Q: What does PBE+D3(BJ) give for neutral In on the Ga site (InGa) in ordered In0.75Ga0.25Se0.75S0.25 (space group P3m1) (32-atom supercell, elemental reference states)?
A: The formation enthalpy is 0.09 eV.